Computed values

With r²SCAN, we obtain for ordered In0.5Al1.5Te3 (Pm, no. 6) a formation energy of -0.52 eV per atom.
With r2SCAN, with independent particles, we obtain for B1 Ge2 Os3 Sc3 (Pnma, no. 62) a film's extinction coefficient k at 365 nm of 2.33 and a film's refractive index n at 365 nm of 2.84.
Calculations on Fe2AlSb3O12 (Cmmm) with r2SCAN+U yield a computed band gap of 2.40 eV.
Calculations on Cu3 Rb2 Se3 (Cmcm, no. 63) with r2SCAN+rVV10 yield a contrast of the reflectance between polarisations at 633 nm of 12 points.
With r2SCAN+rVV10, we obtain for the (11-1) surface of PbAs2Te4 (C2/c) an ionization potential of 5.03 eV.
With r²SCAN, we obtain for B2 N1 Zr2 (R-3m, no. 166) a volume of 11.0 Å³ per atom.
With HSE, we obtain for ordered Cd0.5Zn0.5O (P-4m2, no. 115) a formation energy of -1.24 eV per atom.
With r²SCAN, we obtain for N1 Na3 (Pnma, no. 62) a net magnetic moment of 0.00 μB per atom.